Calculated properties

MnTiO4 in No. 65, biaxially strained by +1.6% in the (100) plane | DFT (LDA) | longest distance from O to its first shell of neighbours 2.009 Å | strain normal to the (100) plane -0.626 %
TaNb3O8 in Cmmm, -1% biaxial strain in the (001) plane | DFT-PBEsol | longest distance from O to its first shell of neighbours 2.099 Å | strain normal to the (001) plane 1.290 %
HfSi3O8 in No. 3, biaxially strained by -0.75% in the (001) plane | DFT-PBE | longest distance from O to its first shell of neighbours 2.025 Å | strain normal to the (001) plane 0.480 %
SnGeSi6O16 in No. 5, biaxially strained by +2% in the (010) plane | DFT-PBEsol | longest distance from O to its first shell of neighbours 1.768 Å | strain normal to the (010) plane -0.049 %